* Rb<sub>2</sub>Si<sub>4</sub>O<sub>9</sub> [#176]: r²SCAN (remark: without LO-TO splitting) highest phonon wavenumber at q = 0 (without LO–TO splitting) 1206 cm-1
* BaMgSiS<sub>4</sub> [#11]: r²SCAN (remark: without LO-TO splitting) highest phonon wavenumber at q = 0 (without LO–TO splitting) 575 cm-1
* Rb<sub>3</sub>Mo<sub>2</sub>Cl<sub>9</sub> [#194]: r²SCAN+U+rVV10 (remark: without LO-TO splitting) highest phonon wavenumber at q = 0 (without LO–TO splitting) 351 cm-1
* Li<sub>5</sub>Sn<sub>2</sub> [#166]: r²SCAN (remark: without LO-TO splitting) highest phonon wavenumber at q = 0 (without LO–TO splitting) 374 cm-1